Within r²SCAN, Pd on Al's site in wurtzite AlN (space group P63mc) (neutral, 3 unpaired electrons) is found to have a d_Pd–N (3 nearest N) of 2.09 angstrom, a Pd–N stretching force constant for the 3 nearest N neighbors of 7.0 eV/Å², an interatomic distance r(Pd–N) to the 4th closest N atom of 2.11 angstrom and a Pd–N stretching force constant for the 4th nearest N atom of 6.2 eV/Å².
Within r²SCAN with a full core hole, an O atom (neighbours Ga at 1.84 Å (which has 4 O), Ga at 1.93 Å (5 O), Zn at 2.04 Å (5 O)) in amorphous indium gallium zinc oxide with an atomic ratio of In:Ga:Zn = 1:3:2 (pristine, quenched model 1, 1 eV broadening, energies calibrated against the measured ZnO peak) (remark: such values missed their lab check; a learned potential made the glass) is found to have an E_onset (O K-edge, σ = 0.25 Mb) of 531.98 eV, an O K-edge XAS centroid (528–548 eV) of 538.83 eV, an oxygen K-edge absorption peak energy (1st of 5 peaks) of 533.7 eV, an O K-edge XAS peak position (peak 2 of 5) of 535.8 eV, an E_peak (O K-edge absorption, peak 3 of 5) of 537.7 eV and an E_peak (O K-edge XAS, peak 4 of 5) of 539.5 eV.
Within ωB97M-V//ωB97X-D3(BJ), the gas-phase dissociative ionization e⁻ + AlMe2F → AlMeF + CH3⁺ + 2 e⁻ (remark: not checked against measurements) is found to have a reaction threshold energy from thermochemistry at 0 K of 13.38 eV.
Within r²SCAN on HSE06 geometries, substitutional In in elemental silicon (charge 0, spin 1/2, about Cs symmetry, nucleus: Si with 3 Si at 2.33 to 2.35 Å and 1 In at 2.53 Å, 4.13 Å from the atom with the most spin, mean of 2 alike) (remark: the cell is far too small for this state) is found to have a net unpaired spin inside the atomic Voronoi polyhedron of 0.021 electrons.